Within r2SCAN+rVV10, the (01-12) surface of Ca3UO6 (space group R-3) is found to have an IP of 4.62 eV.